Computed values

At the GGA-PBEsol level, NbNi3Ge2 [P63/mmc] shows a volume of 12.7 Å³ per atom.